Computed values

| Compound | Space group | System | Functional | Remark | Substitution energy [eV] |
|---|---|---|---|---|---|
| Fr2AlSb2 (francium aluminum antimonide) | #15 | Cd-on-Al substitution, 1 in 6 | HSE06 | doubtful: this method may have relaxed the cell to another structure than the given one | -0.2 |
| HfZr3Al2C2 | P3m1 | Ge substituting for C (next to 6 Zr), 1 in 8 | r²SCAN | - | 3.1 |
| Ti2PdNiSi4 (titanium palladium nickel silicide) | #6 | W-on-Ti substitution (7-fold site), 1 in 8 | r²SCAN | - | 2.2 |
| Ti-V-W compound Ti2V5W5 | #156 | Ta-on-vanadium substitution (next to 2 Ti, 3 V and 9 W), 1 in 15 | HSE06 | - | 0.0 |
| Au-Ag compound Au7Ag5 | #12 | Zn-on-Ag substitution (next to 5 Ag and 7 Au), 1 in 15 | HSE06 | - | -0.4 |
| hexagonal InGaO3 | - | B-on-Ga substitution, 1 in 6 | PBEsol | - | 1.0 |
| K2MgCl2I2 | #139 | S-on-Cl substitution, 1 in 10 | LDA | doubtful: it includes the strain energy of another functional's geometry | 3.0 |
| Ag-In compound Ag2In | #189 | Cd-on-In substitution (site 1 of 2), 1 in 9 | PET-OMAD-S (machine-learned potential) | - | -0.1 |
| Sc2AgSi2 (scandium silver silicide) | #127 | Zr-on-Sc substitution, 1 in 12 | HSE06 | doubtful: it includes the strain energy of another functional's geometry | -0.1 |
| hexagonal Sb2Te | P-3m1 | Nb substituting for Sb (site 3 of 3), 1 in 24 | PBEsol | doubtful: it includes the strain energy of another functional's geometry | 2.3 |
| Ag2GeTe3 | Cc | Ga substituting for Ge, 1 in 6 | PBEsol | - | -0.7 |
| ZnSnBi2 | I-42d | In substituting for Sn, 1 in 8 | HSE06 | doubtful: it includes the strain energy of another functional's geometry | 0.0 |
| Rb4CdP2 | R-3m | Si substituting for P, 1 in 8 | HSE06 | - | 2.1 |
| Mg-Au-Zn compound Mg3AuZn2 | #123 | Cd-on-Zn substitution, 1 in 8 | PBEsol | - | 0.0 |
| Ca-Ru-Zn compound Ca2RuZn3 | #166 | Na-on-Ca substitution, 1 in 8 | HSE06 | - | 0.5 |
| BaMgB2O5 | #5 | La-on-Ba substitution, 1 in 6 | optB86b-vdW | doubtful: it includes the strain energy of another functional's geometry | 1.5 |
| Al4N2PAs | #156 | Si-on-As substitution, 1 in 4 | MACE-MPA-0 (machine-learned potential) | - | 0.9 |
| Pd-Ag compound PdAg5 | #65 | Au-on-Pd substitution, 1 in 6 | PBEsol | doubtful | 0.1 |
| rhombohedral BiAlO3 | R3c | P substituting for Bi, 1 in 8 | PET-OMat-S (machine-learned potential) | - | -0.1 |
| Sr3Cu2Zn2Sb4 (strontium copper zinc antimonide) | #164 | Li-on-Zn substitution, 1 in 6 | SevenNet-l3i5 (machine-learned potential) | - | -0.8 |
| Mg-Ti-Au-Ag compound MgTiAuAg | #216 | Ni-on-Ag substitution, 1 in 8 | SevenNet-0 (machine-learned potential) | - | -0.6 |
| BaPb2C2O6F2 | #166 | Cu-on-Pb substitution, 1 in 8 | r2SCAN+D3(BJ) | - | 3.0 |
| ScInSe2 (scandium indium selenide) | #160 | Br-on-Se substitution (site 2 of 2), 1 in 14 | LAK | doubtful: it includes the strain energy of another functional's geometry | -0.7 |
| Rh5Pt7 | C2/m | Al substituting for Pt (next to 6 Pt and 6 Rh), 1 in 21 | PBEsol | - | -2.5 |